| compound | system | method | substitution energy [eV] |
|---|---|---|---|
| L21 TaCo2Al | Mn substitutional on Al (MnAl), substitution level 1/8 | r²SCAN | 0.83 |